Simulation summary

Task: estimate the r2SCAN result for Ge substituting for Al in AgCuAl2S4 [I-42m] (1 in 8) (remark: doubtful).
Answer: total spin moment ms of the cell 0.111 μ_B and maximum atom-resolved spin moment 0.020 μ_B

Q: What does PET-OMat-S (machine-learned potential) give for Si replacing Ge (SiGe) (5-fold site) in orthorhombic CuGe2LaNi [Cmme] (site fraction 1/12)?
A: The ΔE_sub is 0.0 eV.

Task: estimate the r2SCAN result for a neutral vacancy on the K sublattice (VK) in tetragonal InKTe2 [I4/mcm] (32-site supercell, all Δμ = 0 relative to the elemental phases).
Answer: energy of formation 3.1 eV

Q: What does PBEsol give for a neutral Si-on-P antisite (SiP) in tetragonal NiP2Si [P-4m2] (32-site supercell, all Δμ = 0 relative to the elemental phases)?
A: The energy of formation is 1.0 eV.

Task: estimate the v2-sregTM result for the (001) surface of VNbO4 [P2/c] (5.0 Å film).
Answer: valence band maximum below the vacuum level 4.8 eV

Task: estimate the r2SCAN result for Ge replacing Si (Ge_Si) (8-fold site) in orthorhombic Ni4Si4V3 [Immm] (site fraction 1/12).
Answer: average DOS within approximately ±0.4 eV of the Fermi level 0.633 states/eV per atom, spin polarization near the Fermi level 17.74 % and maximum atom-resolved spin moment 1.077 μ_B

Task: estimate the TM result for Sb replacing Te (SbTe) in tetragonal CuFSrTe [P4/nmm] (site fraction 1/8) (remark: doubtful).
Answer: total spin moment ms of the cell 0.334 μ_B and maximum atom-resolved spin moment 0.044 μ_B

Task: estimate the PBEsol result for rhombohedral Al3In2P4Sb [R3m] (remark: without LO-TO splitting).
Answer: ω_max(Γ) 437 cm⁻¹

Q: What does HSE06+D3(BJ) give for orthorhombic ReSSe3W [Pmn2_1]?
A: The calculated band-gap energy is 0.0 eV.

Q: What does PBEsol give for a neutral Co vacancy in WMoIr3Co3 [P-6m2] (24-atom cell, from the pure elements)?
A: The energy of formation is 2.2 eV.

Q: What does HSE06 give for the neutral Si self-interstitial (Si_i) in trigonal AgF6RbSi [P312] (calculated in a cell of 27 atoms)?
A: The calculated widest DOS gap near the Fermi level EF is 2.127 eV and the calculated electronic gap between occupied and empty levels is 1.866 eV.

Task: estimate the GLLB-SC result for tetragonal ordered BaSe0.75Te0.25 [I4/mmm].
Answer: hole effective mass mh* harmonically averaged over directions 0.536 mₑ